Calculated properties

| compound | symmetry | functional | E<sub>form</sub> [eV per atom] |
|---|---|---|---|
| AgIr<sub>2</sub>O<sub>5</sub> (silver iridium oxide) | P2/m | DFT-r2SCAN | -0.76 |
| Ag2TiNbS4 | P63/mmc | r2SCAN+rVV10 | -1.00 |